{"compound": "MgP2", "space_group": "Pna21", "system": "Nb on P's site", "method": "the study of a defect (r2SCAN, along one configuration coordinate)", "width of the defect's emission band at half its height, at 300 K [eV]": 0.29, "defect's Huang-Rhys factor": 12.8}
{"compound": "CuCdGaS3", "space_group": "C222_1, No. 20", "method": "r2SCAN+rVV10", "net magnetic moment [μB/atom]": 0.00}
{"compound": "SrLa2Ta2N6", "space_group": "I4/mmm", "method": "DFT-r2SCAN", "volume [Å³/atom]": 15.4}
{"compound": "SrGaGeH", "space_group": "P3m1, No. 156", "system": "(01-12) slab", "method": "r2SCAN+rVV10", "remark": "may be polar", "surface energy [J/m2]": 1.05}
{"compound": "Y4In3Al(AsO4)8", "space_group": "I-42m, No. 121", "method": "B3LYP", "volume [Å³/atom]": 12.8}
{"compound": "Na4P2Se6", "space_group": "Cmce, No. 64", "method": "DFT-HSE06", "theoretical band gap [eV]": 2.92}
{"compound": "Ca2PuRu2", "space_group": "C2/c, No. 15", "method": "DFT-r2SCAN", "largest atomic moment [μB]": 3.87, "magnetisation [T]": 0.39, "size of the spin polarisation at Fermi level [%]": 9, "lead of parallel spins over the best other order [meV per magnetic atom]": 7}
{"compound": "C4H6O3", "space_group": "P21/c", "method": "r2SCAN+rVV10", "shear modulus [GPa]": 9, "Young's modulus [GPa]": 23}